HfH2SeS in C2/m by rVV10 → elastic Debye temperature θ_D 198.5 K
PbMg3SeTe3 in Pmm2 by EV93 → reciprocal of the direction-averaged inverse hole effective mass 0.819 mₑ